Q: What does DFT (PBEsol) give for InGaAlSb3 (space group No. 6)?
A: The ΔHf is -0.09 eV atom⁻¹.

Task: estimate the MACE-MPA-0 (machine-learned potential) result for Ti2RuAl (space group No. 123).
Answer: ΔHf -0.52 eV atom⁻¹

Task: estimate the PET-OMAD-S+D3(BJ) (machine-learned potential) result for Hg3Zn3Te2SSe3 (space group No. 157).
Answer: ΔHf -0.29 eV atom⁻¹

Q: What does DFT (PBEsol) give for K2AgSb (space group No. 63) (remark: doubtful: it includes the strain energy of another functional's geometry)?
A: The ΔHf is -0.37 eV atom⁻¹.

Task: estimate the PBEsol+D3 result for Al2B4P5N (space group No. 8) (remark: doubtful: it includes the strain energy of another functional's geometry).
Answer: ΔHf -0.49 eV atom⁻¹

Q: What does PET-MAD-S 1.6 (machine-learned potential) give for ZrSnS4 (space group No. 12) (remark: doubtful: it includes the strain energy of another functional's geometry)?
A: The ΔHf is -1.13 eV atom⁻¹.

Q: What does SevenNet-l3i5+D3(BJ) (machine-learned potential) give for CsRbNaScF6 (space group No. 216)?
A: The ΔHf is -3.43 eV atom⁻¹.

Task: estimate the DFT (PBEsol) result for Sc4InN5 (space group No. 12).
Answer: ΔHf -1.62 eV atom⁻¹

Task: estimate the DFT (r2SCAN) result for Ti2RuOs (space group No. 225) (remark: doubtful: it includes the strain energy of another functional's geometry).
Answer: ΔHf -0.81 eV atom⁻¹

Q: What does DFT (LDA) give for Sr2CuO4 (space group No. 139)?
A: The ΔHf is -2.18 eV atom⁻¹.

Task: estimate the rev-vdW-DF2 result for InAlTe2 (space group No. 187).
Answer: ΔHf -0.32 eV atom⁻¹

Task: estimate the DFT (r2SCAN) result for Sr2PdPt3 (space group No. 166).
Answer: ΔHf -0.88 eV atom⁻¹